{"formula": "Ti6Ta2Mo", "sg": "P-3, no. 147", "case": "neutral Ti_{Ta} center, 27-atom supercell, referenced to the pure elements", "xc": "r2SCAN+SOC", "formation enthalpy [eV]": -0.18}
{"formula": "Sc3RhAu2", "sg": "P4/mmm, no. 123", "case": "neutral V_{Rh} center, 24-atom supercell, referenced to the pure elements", "xc": "PBEsol", "formation enthalpy [eV]": 2.44}
{"formula": "CaCu5-type SrPt5", "case": "neutral Ar_{i} center, Sr-rich case, periodic cell with 36 atoms", "xc": "rMS-RPBEl", "remark": "doubtful: it includes the strain energy of another functional's geometry", "formation enthalpy [eV]": 4.89}
{"formula": "In3Al5PAs7", "sg": "Pm, no. 6", "case": "neutral Al_{As} center (site 7 of 7), 32-atom supercell, referenced to the pure elements", "xc": "r2SCAN", "remark": "doubtful", "formation enthalpy [eV]": 3.52}
{"formula": "AuSn3", "sg": "C2", "case": "neutral Au vacancy (site 3 of 3), 32-atom cell, Sn-rich", "xc": "MACE-MPA-0 (machine-learned potential)", "formation enthalpy [eV]": 0.44}
{"formula": "Bi2OS2", "sg": "Cmc21, no. 36", "case": "neutral V_{S} center (3-fold site), 30-atom supercell, referenced to the pure elements", "xc": "r2SCAN+SOC", "remark": "doubtful: it includes the strain energy of another functional's geometry", "formation enthalpy [eV]": 1.53}
{"formula": "Ba2PdAu3Zn4", "sg": "P-4m2, no. 115", "case": "neutral V_{Au} center (4-fold site), 30-atom supercell, referenced to the pure elements", "xc": "BEEF-vdW", "remark": "doubtful: it includes the strain energy of another functional's geometry", "formation enthalpy [eV]": 0.77}
{"formula": "FeNi14Si", "sg": "P4/mmm, no. 123", "case": "neutral H_{i} center, 32-atom supercell, referenced to the pure elements", "xc": "MACE-MPA-0 (machine-learned potential)", "formation enthalpy [eV]": -0.14}